According to HSE06, a substitutional Bi atom complexed with the N interstitial in diamond cubic Si (No. 227) (charge +1, spin 1/2, about Cs symmetry, nucleus: Bi with 4 Si at 2.64 to 2.77 Å, part of the defect, 3.38 Å from the atom with the most spin) (remark: sensitive to the k-mesh; the isotropic part lacks core polarization) has a ²⁰⁹Bi hyperfine tensor eigenvalue smallest in magnitude of 3415 MHz, a ²⁰⁹Bi hyperfine coupling, principal component of middle absolute value of 3537 MHz and a ²⁰⁹Bi hyperfine coupling, principal component largest in absolute value of 3673 MHz.